DFT results

Task: estimate the LAK on r²SCAN geometries result for a Ga atom (bonded to 5 O at 1.86 to 2.06 Å) (the lower in coupling of 2 such) in non-crystalline In-Ga oxide of metal composition In:Ga = 1:2 (defect-free, quenched sample 1) (remark: such values missed their lab check; a learned potential made the glass).
Answer: ⁷¹Ga QCC (C_Q) -21.8 MHz

Q: What does LAK on r²SCAN geometries give for a Ga atom (bonded to 5 O; 2.43 Å from the defect) at interstitial H (charge +1; as a hydroxyl; nearest metals Ga at 2.4 Å, Ga at 2.5 Å, Zn at 2.8 Å, Zn at 2.9 Å and Zn at 3.3 Å) in amorphous Ga-Zn oxide (Ga:Zn = 2:1) (remark: such values missed their lab check; a learned potential made the glass; includes a lasting rearrangement of the glass)?
A: The ⁷¹Ga QCC (C_Q) is 16.3 MHz.